DD-PBE0 on HSE06 geometries gives Hf on Al's site next to Zr on Al's site in α-Al2O3 in R-3c (charge -1, spin 1/2, about C1 symmetry, nucleus: O with 2 Al at 1.74 to 1.82 Å, 1 Hf at 2.09 Å and 1 Zr at 2.11 Å, 2.11 Å from the atom with the most spin) a ¹⁷O A_iso of 1.44 MHz, an axial component of the ¹⁷O hyperfine tensor, (A∥ − A_iso)/2 of -3.75 MHz, a ¹⁷O quadrupole coupling constant of -2.32 MHz and a ∫(ρ↑ − ρ↓) dV over the atom's Voronoi cell of 0.051 electrons.

r2SCAN on HSE06 geometries predicts that silicon on the hafnium site next to silicon on the hafnium site in zircon-type HfSiO4 (charge +2, spin 1, about C1 symmetry, nucleus: O with 1 Si at 1.63 Å and 2 Hf at 2.12 to 2.33 Å, 4.45 Å from the atom with the most spin) (remark: in a test radical the isotropic part was over 25% off the all-electron value) has a ¹⁷O A_iso of -6.91 MHz and an axial component of the ¹⁷O hyperfine tensor, (A∥ − A_iso)/2 of -6.09 MHz.

HSE06 gives substitutional titanium on the zirconium site in monoclinic ZrO2 (charge -1, spin 1/2, about C1 symmetry, nucleus: O with 2 Zr at 2.01 to 2.12 Å and 1 Ti at 2.05 Å, 2.05 Å from the atom with the most spin) a ¹⁷O A_iso of 4.42 MHz, an axial component of the ¹⁷O hyperfine tensor, (A∥ − A_iso)/2 of -1.96 MHz, a ¹⁷O quadrupole coupling constant of 0.81 MHz, an EFG asymmetry (Vxx − Vyy)/Vzz of 0.69, a ∫(ρ↑ − ρ↓) dV over the atom's Voronoi cell of 0.016 electrons and a spin-up minus spin-down s occupation in the atom's PAW sphere of -0.001 electrons.

HSE06 predicts that substitutional tantalum on the hafnium site next to substitutional magnesium on the hafnium site in m-HfO2 (charge 0, spin 1/2, about C1 symmetry, nucleus: O with 2 Hf at 1.99 to 2.06 Å and 1 Mg at 2.01 Å, 2.77 Å from the atom with the most spin) (remark: this charge is never the stable one) has a ¹⁷O A_iso of -5.24 MHz, an axial component of the ¹⁷O hyperfine tensor, (A∥ − A_iso)/2 of -4.18 MHz, a ¹⁷O quadrupole coupling constant of 0.73 MHz, an EFG asymmetry (Vxx − Vyy)/Vzz of 0.19, a ∫(ρ↑ − ρ↓) dV over the atom's Voronoi cell of 0.022 electrons and a spin-up minus spin-down s occupation in the atom's PAW sphere of 0.001 electrons.

PBEsol on HSE06 geometries predicts that substitutional mercury on the gallium site in monoclinic Ga2O3 (charge +1, spin 1, on the Ga site with 6 O at a mean 2.00 Å, about Cs symmetry, nucleus: O with 3 Ga at 1.89 to 2.13 Å and 1 Hg at 2.14 Å, 2.14 Å from the atom with the most spin) has a ¹⁷O A_iso of -17.4 MHz, an axial component of the ¹⁷O hyperfine tensor, (A∥ − A_iso)/2 of -19.4 MHz, a ¹⁷O quadrupole coupling constant of -3.63 MHz and a ∫(ρ↑ − ρ↓) dV over the atom's Voronoi cell of 0.237 electrons.

HSE06 predicts that S on O's site next to Zr on Si's site in alpha-quartz SiO2 in P3221 (charge +3, spin 1/2, about C1 symmetry, nucleus: O with 2 Si at 1.59 to 1.64 Å, 3.01 Å from the atom with the most spin) has a ¹⁷O A_iso of -5.80 MHz, an axial component of the ¹⁷O hyperfine tensor, (A∥ − A_iso)/2 of -1.84 MHz, a ¹⁷O quadrupole coupling constant of -5.92 MHz, an EFG asymmetry (Vxx − Vyy)/Vzz of 0.21, a ∫(ρ↑ − ρ↓) dV over the atom's Voronoi cell of 0.011 electrons and a spin-up minus spin-down s occupation in the atom's PAW sphere of 0.001 electrons.

r2SCAN on HSE06 geometries predicts that Ga on Mg's site next to Ga on Mg's site in MgO in Fm-3m (charge +1, spin 1/2, about C2v symmetry, nucleus: O with 2 Ga at 2.03 to 2.27 Å and 4 Mg at 2.05 to 2.21 Å, 2.27 Å from the atom with the most spin, mean of 2 alike) (remark: this charge is never the stable one; in a test radical the isotropic part was over 25% off the all-electron value) has a ¹⁷O A_iso of -142 MHz and an axial component of the ¹⁷O hyperfine tensor, (A∥ − A_iso)/2 of -10.2 MHz.

HSE06 predicts that substitutional nitrogen on the oxygen site next to substitutional nitrogen on the oxygen site in ordered Hf0.5Zr0.5O2 in Pc (polar orthorhombic phase, Hf and Zr in alternate (001) planes, charge +3, spin 1/2, on the O site with 2 Hf and 1 Zr at a mean 2.11 Å and the O site with 2 Hf and 2 Zr at a mean 2.19 Å, about C1 symmetry, nucleus: O with 2 Zr at 2.14 to 2.31 Å and 2 Hf at 2.19 Å, 4.39 Å from the atom with the most spin) has a ¹⁷O A_iso of -2.86 MHz, an axial component of the ¹⁷O hyperfine tensor, (A∥ − A_iso)/2 of -1.20 MHz, a ¹⁷O quadrupole coupling constant of -0.67 MHz, an EFG asymmetry (Vxx − Vyy)/Vzz of 0.28, a ∫(ρ↑ − ρ↓) dV over the atom's Voronoi cell of 0.007 electrons and a p-orbital spin population in the atom's PAW sphere of 0.005 electrons.